{"compound": "InGaSb2", "space_group": "P-4m2", "system": "neutral Ga vacancy (site 1 of 2), 24-atom cell, from the pure elements", "method": "PBE", "E_form [eV]": 2.17}
{"compound": "ScGaAl2O6", "space_group": "#146", "system": "Ge-on-Ga substitution, 1 in every 4 substituted", "method": "PBE", "total magnetic moment per cell [μB]": 0.999, "largest local spin magnetic moment μ_spin [μB]": 0.329}
{"compound": "GaS", "space_group": "#166", "system": "freestanding sheet, 1L nanosheet", "method": "r2SCAN", "CBM depth below vacuum [eV]": 3.49}
{"compound": "TiVC2", "space_group": "#166", "method": "MACE-MPA-0 (machine-learned potential)", "formation energy [eV atom⁻¹]": -0.71}